First-principles data

## K3In2P3 [Cmcm]
r²SCAN+rVV10 results
formation energy per atom: -0.51 eV atom⁻¹

## CoPt9Zn2 [P4/mmm]
r²SCAN results
formation energy per atom: -0.29 eV atom⁻¹